Computed values

formula & space group & functional & volume [Å³/atom] \\
\hline
Mn$_{3}$CoSi$_{4}$ & R3 & r2SCAN & 11.5 \\
ScTi$_{3}$N$_{4}$ & C2/m & r2SCAN & 9.9 \\